DFT results

Ba2CrNbO6 (space group Fm-3m), +0.8% uniaxial strain along [111]
functional: r2SCAN+rVV10
remark: not the ground state; doubtful
hole eff. mass (directional harmonic avg.): 2.892 m_e

ordered W0.75Mo0.25S2 (space group No. 44), -3% biaxial (010) strain at constant perpendicular cell length
functional: GFN1-xTB (tight binding)
remark: doubtful: it relaxed to a cell whose proportions differ from the given one's by over 8%
hole eff. mass (directional harmonic avg.): 0.961 m_e
ΔE vs. the undeformed cell: 23.49 meV atom⁻¹
mean in-plane stress (negative in compression): -7.789 GPa

LiTiRhGe (space group F-43m), on the lattice of LiHfRhGe
functional: LDA
remark: doubtful
hole eff. mass (directional harmonic avg.): 1.099 m_e

CaMgTi4O10 (space group Amm2)
functional: r2SCAN+D3(BJ)
hole eff. mass (directional harmonic avg.): 2.425 m_e